DFT results

a bilayer of α-In2Se3-type Ga2S3 (fourfold side up) on α-In2Se3-type Ga2S3 (fourfold side down) with its upper layer shifted 1/6 of the cell's long diagonal from AbBcA AbCcA stacking (sites lettered from the bottom, anions in capitals, AbBcA BcAaB is at 1/3) was studied in r²SCAN+rVV10 (remark: not checked against measurements), where its energy relative to AbBcA BcAaB stacking equals 41.63 meV per unit cell and its vertical separation between the closest atomic planes of neighboring layers equals 3.415 Å.
Within DFT-LDA, a bilayer of α-In2Se3-type In2S3 (fourfold side up) on α-In2Se3-type In2S3 (fourfold side down) in AbBcA AbCcA stacking (sites lettered from the bottom, anions in capitals) (remark: not checked against measurements) is found to have an energy relative to AbBcA BcAaB stacking of 88.45 meV per unit cell and a vertical separation between the closest atomic planes of neighboring layers of 3.638 Å.